DFT results

| Compound | Symmetry | System | measured | Functional | Remark | Electron affinity [eV] |
|---|---|---|---|---|---|---|
| orthorhombic Na<sub>2</sub>PtS<sub>2</sub> | Immm, orthorhombic | (0 1 0) surface, 13.2 Å thin film | - | DFT (PBEsol) | - | 4.12 |
| tetragonal NaLi<sub>2</sub>CrO<sub>4</sub> | I-42m, tetragonal | (1 0 0) surface, 5.0 Å thin film | - | r2SCAN meta-GGA | - | 3.70 |
| monoclinic Ge<sub>8</sub>S<sub>3</sub>Se<sub>3</sub>Te<sub>2</sub> | Cm, monoclinic | 2D sheet, 1-layer-thick film | - | r2SCAN+rVV10 | doubtful | 3.55 |
| TlHClBr | Cm | (010) surface, 12.5 Å film | - | r2SCAN meta-GGA | - | 2.38 |
| tetragonal NaAgC<sub>2</sub> | P4/mmm, tetragonal | (1 1 0) surface, 15.8 Å thin film | - | DFT (PBEsol) | - | 4.01 |
| Ga2AlP3 | Cc | (010) surface, 11.6 Å film | - | HSE06 hybrid DFT | - | 4.06 |
| trigonal CsMnInCl<sub>6</sub> | P312, trigonal | (11-20) surface, 13.1 Å thin film | - | r2SCAN meta-GGA | - | 3.83 |
| trigonal K<sub>2</sub>Pb<sub>2</sub>AsSb | P3m1, trigonal | (11-20) surface, 6.6 Å thin film | - | DFT (PBEsol) | - | 3.00 |
| InSnI3 | C2/m | (110) surface, 17.2 Å film | - | r2SCAN meta-GGA | - | 3.71 |
| tetragonal silver chloride | P4<sub>2</sub>/mnm, tetragonal | (1 1 0) surface, 17.5 Å thin film | AgCl (Fm-3m): electron affinity = 3 eV | OFR2 | doubtful: the cells may differ in a second way, such as a distortion that only some of them made, so their differences needn't come from the stated change | 4.64 |
| GeO2 | C2/m | (001) surface, 10.5 Å film | - | DFT (PBEsol) | - | 5.79 |
| orthorhombic mercury selenide | Pmn2<sub>1</sub>, orthorhombic | (1 0 0) surface, 3.9 Å thin film | - | HSE06 hybrid DFT | - | 3.80 |
| tetragonal Ba<sub>3</sub>ZnN<sub>2</sub>O | P4/mmm, tetragonal | (1 1 0) surface, 14.4 Å thin film | - | WC | - | 2.07 |
| AlB5N6 | C2 | (100) surface, 4.0 Å film | - | DFT (PBEsol) | - | 6.37 |
| orthorhombic strontium trisulfide | Aea2, orthorhombic | (0 1 0) surface, 8.1 Å thin film | - | HISS | - | 2.97 |
| monoclinic SnTeS<sub>4</sub> | P2/m, monoclinic | 2D sheet, 2 ML | - | optPBE-vdW | - | 5.33 |
| monoclinic Hf<sub>2</sub>ZrSnS<sub>8</sub> | Pm, monoclinic | 2D sheet, 2 ML | - | vdW-DF-C09 | - | 5.84 |
| Sb<sub>6</sub>SeTe<sub>8</sub> | - | 2D sheet | - | vdW-DF3-opt2 | - | 4.62 |
| tetragonal InAl<sub>4</sub>PSb<sub>4</sub> | I-4, tetragonal | (1 0 0) surface, 19.2 Å thin film | - | r2SCAN meta-GGA | - | 4.36 |
| ZrTiSnS<sub>6</sub> | - | 2D sheet | - | HSEsol | - | 5.79 |
| B2PSb | R3m | (11-20) surface, 10.4 Å film | - | rSCAN | - | 4.69 |
| rhombohedral RbLaSe<sub>2</sub> | R-3m, rhombohedral | (11-20) surface, 8.8 Å thin film | - | optB88-vdW | - | 2.06 |
| orthorhombic Cd<sub>2</sub>ZnSe<sub>3</sub> | Imm2, orthorhombic | (0 1 0) surface, 6.3 Å thin film | - | r2SCAN+D3(BJ)-ATM | - | 3.77 |
| trigonal strontium phosphide | P-3m1, trigonal | (10-10) surface, 8.8 Å thin film | - | HISS+SOC | - | 3.30 |
| cubic LaAgInGa | F-43m, cubic | (1 1 0) surface, 5.0 Å thin film | - | HSE06 hybrid DFT | - | 3.43 |
| orthorhombic GaB<sub>4</sub>As<sub>5</sub> | Imm2, orthorhombic | (1 0 0) surface, 6.9 Å thin film | - | DFT (PBEsol) | - | 4.69 |
| trigonal CaRu<sub>2</sub>O<sub>6</sub> | P-31m, trigonal | (11-20) surface, 10.4 Å thin film | - | HSE06 hybrid DFT | - | 4.97 |
| InSb5Te9 | Cm | sheet, 1 layer | - | r2SCAN+D3(BJ) | doubtful | 4.55 |
| monoclinic ordered InP<sub>0.4</sub>As<sub>0.6</sub> | C2, monoclinic | (1 0 0) surface, 9.5 Å thin film | - | HISS | - | 3.47 |
| monoclinic B<sub>2</sub>NAs | C2, monoclinic | 2D sheet, 1-layer-thick film | - | r2SCAN+rVV10 | - | 3.88 |
| CaAl2Se4 | I422 | (100) surface, 3.7 Å film | - | HISS | - | 2.76 |
| InGaSSe | P3m1 | sheet, 2 layers | - | HSE06+D3 | doubtful | 4.28 |